Co2NiMgN (cobalt nickel magnesium nitride) in P4/mmm by SCAN → density of states within about 0.2 eV of the Fermi level 0.306 states/eV per atom, spin polarisation near the Fermi level -63.35 %, largest spin moment on one atom 1.498 μB
Ti-Mo compound Ti3Mo2 in R-3m by DFT (LDA) → density of states within about 0.2 eV of the Fermi level 1.275 states/eV per atom
Mg-Sc-Hf compound MgScHf in P4/nmm by optB88-vdW → density of states within about 0.2 eV of the Fermi level 0.907 states/eV per atom
WPt3 in Pm-3m by SCAN → density of states within about 0.2 eV of the Fermi level 1.346 states/eV per atom, mean Fermi velocity 3.099 10⁵ m/s
Mn-Pt-Sn compound Mn2PtSn in F-43m by DFT-PBEsol (remark: not the ground state) → density of states within about 0.2 eV of the Fermi level 0.940 states/eV per atom, mean Fermi velocity 1.306 10⁵ m/s, spin polarisation near the Fermi level 88.51 %, shear modulus (Hill average) 34.46 GPa, Young's modulus (Hill average) 88.22 GPa, elastic constant C11 73.99 GPa
ScAuZn2 in I4/mmm, on the lattice of ScIrZn2 by optB88-vdW → density of states within about 0.2 eV of the Fermi level 0.493 states/eV per atom, mean Fermi velocity 4.442 10⁵ m/s
Nb-Pd compound Nb5Pd in Cmmm, (010) biaxial strain, ε = +2% by DFT-PBEsol → density of states within about 0.2 eV of the Fermi level 0.864 states/eV per atom, energy relative to the unstrained cell 11.02 meV/atom, mean in-plane stress, positive in tension 5.183 GPa
GaAlBi2 in R3m by DFT-r2SCAN → density of states within about 0.2 eV of the Fermi level 0.026 states/eV per atom
Hf2SnN MAX phase in P63/mmc by DFT (LDA) → density of states within about 0.2 eV of the Fermi level 0.372 states/eV per atom
Ti-Nb-Ru compound TiNbRu6 in P4/mmm by DFT-r2SCAN → density of states within about 0.2 eV of the Fermi level 1.133 states/eV per atom
In3S (indium sulfide) in R-3m, lattice fixed to that of In3Se by PBEsol+D3(BJ) → density of states within about 0.2 eV of the Fermi level 0.380 states/eV per atom, mean Fermi velocity 8.271 10⁵ m/s
Si3Ge2Sn in P3m1 by PBEsol+SOC → density of states within about 0.2 eV of the Fermi level 0.090 states/eV per atom